Computed values

Task: estimate the rev-vdW-DF2 result for Cs2AlGaS4 (C2) (-2.4% biaxial strain in the (001) plane).
Answer: electron band mass 0.37 m_0

Task: estimate the HSEsol result for B3 AlP.
Answer: calculated direct band gap 4.121 eV
Experimentally, AlP (F-43m) has a smallest direct gap of 3.62 eV (zincblende, 300 K, excitonic gap, photoluminescence).